With HSE, we obtain for the Sn–Y complex (Sn_{Hf}–Y_{Hf}) in m-HfO2 (charge +1, spin 1, about C1 symmetry, nucleus: O with 3 Hf at 2.03 to 2.16 Å, 2.76 Å from the atom with the most spin) a ¹⁷O principal hyperfine coupling constant (smallest in magnitude) of 0.45 MHz, a ¹⁷O A-tensor eigenvalue of intermediate magnitude of 0.62 MHz, a principal component of A(¹⁷O) with the largest absolute value of -14.1 MHz and a core-polarization contribution to the ¹⁷O isotropic hyperfine coupling constant of 4.09 MHz.